Fr2NaPuCl6 in Fm-3m, no. 225 by r2SCAN+U -> heat of formation -2.3 eV/atom
Ti2V2Mo in C2/m by r2SCAN meta-GGA -> heat of formation 0.0 eV/atom
Se in Pbam, no. 55 by r2SCAN+rVV10 -> heat of formation 0.2 eV/atom; vs expt.: Se (amorphous, vitreous): formation enthalpy 5 kJ/mol, or 0.052 eV/atom (298 K)
URuH5 in Immm, no. 71 by r2SCAN meta-GGA -> heat of formation -0.3 eV/atom
Rb3PuSb2Te6 in C2/m, no. 12 by r2SCAN+rVV10 -> heat of formation -0.9 eV/atom
Ca4PtAg in P4/mmm, no. 123 by r2SCAN meta-GGA -> heat of formation -0.5 eV/atom
C12H12CdN4O5S in P-1, no. 2 by r2SCAN+rVV10 -> heat of formation -0.4 eV/atom
Dion–Jacobson CsLaTa2O7 by r2SCAN meta-GGA -> heat of formation -3.2 eV/atom